Computed values

Crystal  Space group  Case  Functional  Remark  Total magnetic moment per atom [μ_B/atom]
TlNiGaF6  P312  -  r2SCAN+rVV10  -  0.22
(001)-oriented tetragonal CoNi₄ surface  I4/m  d_slab = 3.5 Å  PBEsol+SOC  -  0.91
orthorhombic MnFeB₃  Cmcm  -  DFT (LDA)  -  0.69
Ti2FeCoSb2  I-42d  (110) surface, 8.3 Å film  DFT-PBEsol  -  0.16
cubic NpO  Fm-3m  -  hybrid DFT (HSE06)  -  1.70
CoSeBr  Pmmn  sheet, 1 layer  hybrid DFT (HSE06)  -  0.00
rhombohedral CrSiTe₃  R-3  2D slab, number of layers: 2  DFT (LDA)  -  0.60
Rb4IrO4  I4/m  (100) surface, 8.2 Å film  DFT-PBEsol  not the ground state  0.33
(10-10)-oriented hexagonal U₂Co₃Si surface  P6₃/mmc  d_slab = 4.4 Å  optPBE-vdW  -  0.56
(110)-oriented monoclinic Mn₅Fe₂ surface  C2/c  d_slab = 7.9 Å  DFT-PBEsol  doubtful  0.22
(100)-oriented tetragonal FeRh₂Ge surface  I4/mmm  d_slab = 5.9 Å  DFT (r2SCAN)  -  1.01
(111)-oriented cubic Cr₂Pt₆B surface  Fm-3m  d_slab = 13.8 Å  DFT-PBEsol  -  0.74
MoIr₂  -  (001) surface slab, thickness ≈ 11 Å, indexed as {0001} in the underlying hexagonal cell, Co substituted for the outermost Ir  hybrid DFT (HSE06)  -  0.47
(110)-oriented tetragonal Hf₃Mn₂Ir surface  P4/mmm  d_slab = 8.9 Å  DFT (r2SCAN)  -  0.53
rhombohedral Y₃TiO₆  R3  -  HSEsol  -  0.10
(100)-oriented tetragonal Pb₂FeTaO₆ surface  I4/m  d_slab = 11.2 Å  DFT (r2SCAN)  not the ground state  0.50
orthorhombic Y₃IrO₇  C222₁  -  hybrid DFT (HSE06)  not the ground state  0.18
Hf4Mn2Fe3Co3  P-1  -  DFT-PBEsol  -  0.61
TmPtSb  F-43m  (110) surface, 4.6 Å film  DFT (r2SCAN)  -  0.56
(101)-oriented tetragonal Mn₂Co₄Ga₂C surface  I4/mmm  d_slab = 16.8 Å  DFT (r2SCAN)  -  1.22
tetragonal HfFe₄Ge₂  P4₂/mnm  -  DFT (r2SCAN)  -  1.38
Sc2MnGe2  P4/mbm  -  hybrid DFT (HSE06)  not the ground state  0.83
tetragonal Cs₂KMoBrCl₅  I4mm  -  DFT-PBEsol  -  0.30
(11-20)-oriented rhombohedral RbCrSe₂ surface  R3m  d_slab = 5.7 Å  BLYP  -  0.58